crystal	symmetry	case	method	result
ScAg₃As₂O₈	C2/m	+3% uniaxial strain parallel to [010]	GGA-PBEsol	energy relative to the unstrained cell 4.087 meV/atom; uniaxial stress, positive in tension 3.321 GPa
orthorhombic Bi₂SiO₅	Cmc2₁	under biaxial strain of -1.5% in the (100) plane	MACE-MPA-0 (machine-learned potential)	energy relative to the unstrained cell 2.939 meV/atom; mean in-plane stress, positive in tension -2.181 GPa